{"formula": "indium gallium phosphide (In₂Ga₅P₇)", "sg": "Imm2, #44", "case": "Hf-on-In substitution (HfIn), 1-in-4 replacement", "xc": "DFT (r2SCAN)", "remark": "doubtful: it includes the strain energy of another functional's geometry", "substitution energy [eV]": 0.18}
{"formula": "WMoS4", "sg": "P-3m1", "case": "neutral W-on-Mo antisite, 48-atom cell", "xc": "PBE+D3(BJ)", "mean outward shift of the defect site's first shell of neighbours [Å]": 0.002, "largest shift of a host atom [Å]": 0.005}
{"formula": "platinum palladium nickel silicide (PtPd₂Ni₃Si₃)", "sg": "Amm2, #38", "case": "neutral Pt on the Si site (PtSi) (next to 6 Ni, 2 Pd and 1 Pt), calculated in a cell of 36 atoms", "xc": "DFT (PBEsol)", "density of states within about 0.4 eV of the Fermi level [states/eV per atom]": 0.395}
{"formula": "intermetallic Al₂Cu", "case": "(001)-oriented film, ≈13-Å-thick layer, film plane {111} in the underlying cubic frame, outermost Cu exchanged for Ni", "xc": "DFT (r2SCAN)", "density of states within about 0.2 eV of the Fermi level [states/eV per atom]": 0.403}
{"formula": "hcp Zn", "sg": "P6₃/mmc, #194", "case": "substitutional Ni (NiZn), 1-in-36 replacement", "xc": "DFT (PBEsol)", "remark": "doubtful", "substitution energy [eV]": -0.59}
{"formula": "Na", "sg": "Im-3m, #229", "xc": "PET-OMAD-S (machine-learned potential)", "bulk modulus [GPa]": 8, "experiment": "bulk modulus 6.4 GPa (298 K, isothermal)"}
{"formula": "GeSb₂Se₂Te₂", "sg": "R3m, #160", "case": "neutral Te-site vacancy (VTe) (next to 3 Ge and 3 Sb), relative to the pure elements, supercell of 28 atoms", "xc": "SCAN", "remark": "doubtful: it includes the strain energy of another functional's geometry", "formation energy [eV]": 1.52}
{"formula": "NaSbO2", "sg": "C2/c", "xc": "SCAN", "calculated band gap [eV]": 1.66}
{"formula": "niobium arsenide (NbAs₂)", "sg": "I4/mmm, #139", "case": "(110) slab, 7.2 Å slab", "xc": "DFT (PBEsol)", "mean distance to the nearest neighbour [Å]": 2.651, "distance between the film's outermost nuclei [Å]": 5.048, "shortest distance between two atoms [Å]": 2.591}
{"formula": "tetragonal SrZrO3", "sg": "I4/mcm", "xc": "revPBE", "calculated band gap [eV]": 3.63}
{"formula": "D019 AlZr₃ (0001) surface", "case": "7.5 Å slab", "xc": "AM05", "work function [eV]": 3.50}
{"formula": "Ru₄GeSi₃", "sg": "R3, #146", "xc": "revTPSS", "calculated widest gap near the Fermi level [eV]": 0.203, "calculated gap between filled and empty levels [eV]": 0.203}